Calculated properties

We ran RPBE ΔSCF on r2SCAN+rVV10 geometries on a surface Rh atom (bonded to 9 Rh, and to Cl of the adsorbate; level with the adsorbate-free surface's top heavy atom; one of 10 alike) beside reacted GeCl4 (split into Ge (on Rh) and 4 × Cl (on Rh)) on adsorbate-free Rh(111) (surface coverage 1.01 nm⁻²) (remark: its lab check passed, but had no case like this; other products may be lower) and found that its binding energy of the Rh 3d5/2 photoemission line (zero at the Fermi level, calibrated using one measured line) is 306.97 eV and its ΔBE(Rh 3d5/2) vs. the substrate peak is -0.25 eV.